Calculated properties

GFN1-xTB (tight binding) gives SnSi3 [Cmcm] (-3% biaxial strain in the (001) plane, other dimensions held) a strain energy of 26.27 meV per atom and an average in-plane normal stress (+ tensile, − compressive) of -6.234 GPa.
rev-vdW-DF2 predicts that WMoS3Se [P3m1] (+2.4% uniaxial strain along [0001]) has a strain energy of 1.084 meV per atom and an applied uniaxial stress (σ > 0 for tension) of 0.963 GPa.
PET-MAD-S 1.6 (machine-learned potential) gives C$_{3}$Cd$_{2}$N$_{6}$Zn [C2/m] ((010)-plane biaxial strain: +2%, cell clamped out of plane) a strain energy of 8.270 meV per atom and an average in-plane normal stress (+ tensile, − compressive) of 5.143 GPa.
DFT-PBEsol gives Cd$_{4}$SeTe$_{4}$Zn [I$\bar{4}$m2] (under biaxial strain of -1.5% in the (001) plane) a strain energy of 2.066 meV per atom and an average in-plane normal stress (+ tensile, − compressive) of -0.707 GPa.